Simulation summary

crystal & space group & case & functional & nearest-neighbor distance averaged over all atoms [Å] & extent of the slab's atomic coordinates along the surface normal [Å] & minimum nearest-neighbour distance [Å] \\
\hline
XA-type Fe$_2$CoSi & - & (110) face, d$_{slab}$ = 7.8 Å & DFT (r2SCAN) & 2.384 & 6.191 & 2.370 \\
strontium zinc tungstate (Sr$_2$ZnWO$_6$) & I4/m & (100) face, d$_{slab}$ = 5.5 Å & hybrid DFT (HSE06) & 1.935 & 5.122 & 1.765 \\
TaW$_4$ & I4/m & (100) face, d$_{slab}$ = 14.2 Å & DFT (r2SCAN) & 2.699 & 13.07 & 2.593 \\
La$_2$RhSe & R-3m & (11-20) face, d$_{slab}$ = 8.2 Å & DFT (r2SCAN) & 2.781 & 6.370 & 2.672 \\